Calculated properties

compound, space group, case, functional, remark, surface formation energy [J/m^2], expt.
GeSiO4, "Pmn21, orthorhombic", "(1 0 0)-oriented surface, slab thickness = 4.2 Å", DFT (PBE), doubtful: it includes the strain energy of another functional's geometry, 2.03, -
zinc silicon nitride, "R3m, rhombohedral", "(11-20)-oriented surface, slab thickness = 9.2 Å", MACE-MPA-0 (machine-learned potential), -, 0.94, -
CuPt-ordered AlGaAs2, "R3m, rhombohedral", "(11-20)-oriented surface, slab thickness = 12.0 Å", BLYP, doubtful: it includes the strain energy of another functional's geometry, 0.54, -
hcp Ir, P63/mmc, "(10-10) surface, 7.1 Å film", r2SCAN meta-GGA, -, 2.40, -
palladium(II) selenide, "P63/mmc, hexagonal", "(11-20)-oriented surface, slab thickness = 5.7 Å", BLYP, doubtful: it includes the strain energy of another functional's geometry, 0.21, -
sapphire (alumina), -, "(0001)-oriented surface, slab thickness = 6.5 Å", WC, doubtful: it includes the strain energy of another functional's geometry, 1.91, "Al2O3 (R-3c): mean surface energy = 1 J/m² (from equilibrium with liquid nickel, sessile drop)"
GeSiN2O, "P21, monoclinic", "(0 0 1)-oriented surface, slab thickness = 9.6 Å", MACE-MPA-0 (machine-learned potential), -, 1.41, -
TiSiN2O, Cc, "(010) surface, 11.6 Å film", DFT-LDA, doubtful: it includes the strain energy of another functional's geometry, 1.71, -